Calculations on the gas-phase reaction LuF3 → LuF2 + F with PBE0-D3(BJ) yield a Lu-F bond distance to the departing ligand in the reactant complex of 1.965 Å, a total Wiberg-Mayer bond order to the leaving ligand of 0.75, a reciprocal of the compliance constant of the bond that breaks of 317 N/m, a Bader charge of the leaving ligand in the reactant of -0.77 e and an electronic dissociation energy to unrelaxed fragments of 610 kJ/mol.